First-principles data

- BaPbSO6 in P312, #149: HISS+SOC cell volume per atom 14 Å^3/atom
- ordered AlP0.5As0.5 in Pmc21, #26, under uniaxial strain of +1% in the [100] direction: PBEsol cell volume per atom 22 Å^3/atom
- ScZrV2P2 in I4mm: PBEsol cell volume per atom 15 Å^3/atom
- TaNbAgNi in P4mm, #99: rSCAN cell volume per atom 16 Å^3/atom